Calculated properties

With DFT (r2SCAN), we obtain for Pd6AgAl (space group No. 123) an unscreened plasma energy of the conduction electrons of 5.67 eV, a plasmonic quality factor −ε1/ε2 at 633 nm of 0.51, a fraction of incident sunlight absorbed by an opaque specimen of 31 %, a luminous transmittance T_lum for a 10 nm thin film of 26 %, a spectral extent of optical hyperbolicity of 0.00 eV and an interband ε2 averaged over 800–2500 nm of 33.

With DFT (r2SCAN), we obtain for Y3Al (space group No. 194) an unscreened plasma energy of the conduction electrons of 2.62 eV, a minimum principal-axis bare plasma energy ħω_p,min of 2.41 eV, a lowest plasmon energy of 12.53 eV, a plasmonic quality factor −ε1/ε2 at 633 nm of 0.09, a fraction of incident sunlight absorbed by an opaque specimen of 45 % and a luminous transmittance T_lum for a 10 nm thin film of 29 %.

Calculations on BaCa2Au3 (space group Cmmm) with DFT (r2SCAN) yield an unscreened plasma energy of the conduction electrons of 5.15 eV, a minimum principal-axis bare plasma energy ħω_p,min of 4.97 eV, a lowest plasmon energy of 10.27 eV, a plasmonic quality factor −ε1/ε2 at 633 nm of 0.91, a fraction of incident sunlight absorbed by an opaque specimen of 39 % and a luminous transmittance T_lum for a 10 nm thin film of 63 %.

With r2SCAN+rVV10, we obtain for SrAg3Sb2 (space group No. 12) an unscreened plasma energy of the conduction electrons of 2.75 eV, a minimum principal-axis bare plasma energy ħω_p,min of 1.61 eV, a lowest plasmon energy of 12.06 eV, a fraction of incident sunlight absorbed by an opaque specimen of 56 %, a luminous transmittance T_lum for a 10 nm thin film of 27 % and a spectral extent of optical hyperbolicity of 0.00 eV.

With DFT (r2SCAN), we obtain for YMg3Zn4 (space group No. 123) an unscreened plasma energy of the conduction electrons of 5.73 eV, a minimum principal-axis bare plasma energy ħω_p,min of 5.02 eV, a lowest plasmon energy of 12.78 eV, a plasmonic quality factor −ε1/ε2 at 633 nm of 0.65, a fraction of incident sunlight absorbed by an opaque specimen of 28 % and a luminous transmittance T_lum for a 10 nm thin film of 19 %.

Calculations on Cu6In (space group No. 148) with DFT (r2SCAN) yield an unscreened plasma energy of the conduction electrons of 7.87 eV, a minimum principal-axis bare plasma energy ħω_p,min of 7.50 eV, a lowest plasmon energy of 13.10 eV, a plasmonic quality factor −ε1/ε2 at 633 nm of 2.0, a fraction of incident sunlight absorbed by an opaque specimen of 21 % and a luminous transmittance T_lum for a 10 nm thin film of 45 %.

Calculations on ZrNiCuAl (space group No. 216) with DFT (r2SCAN) yield an unscreened plasma energy of the conduction electrons of 3.48 eV, a lowest plasmon energy of 15.37 eV, an interband transition threshold of 0.43 eV, a fraction of incident sunlight absorbed by an opaque specimen of 48 %, a luminous transmittance T_lum for a 10 nm thin film of 35 % and an interband ε2 averaged over 800–2500 nm of 34.

Calculations on SrAg2GaGe (space group No. 107) with DFT (r2SCAN) yield an unscreened plasma energy of the conduction electrons of 5.50 eV, a minimum principal-axis bare plasma energy ħω_p,min of 4.69 eV, a lowest plasmon energy of 12.44 eV, a plasmonic quality factor −ε1/ε2 at 633 nm of 0.26, a fraction of incident sunlight absorbed by an opaque specimen of 42 % and a luminous transmittance T_lum for a 10 nm thin film of 40 %.